{"compound": "B2Sb4N3P3", "space_group": "P3m1", "method": "rVV10", "calculated band gap [eV]": 0.00}
{"compound": "K₃CeAs₂S₈", "space_group": "P2₁/c", "method": "PBEsol+SOC", "calculated band gap [eV]": 0.00}
{"compound": "WTeO₆", "space_group": "Cmmm", "system": "under biaxial strain of -0.8% in the (100) plane", "method": "PBE0@PBE", "calculated band gap [eV]": 3.71}
{"compound": "ZrTiSe₃Te", "space_group": "Cm", "system": "external pressure of 4.5 GPa", "method": "PBEsol+DMFT", "calculated band gap [eV]": 0.00}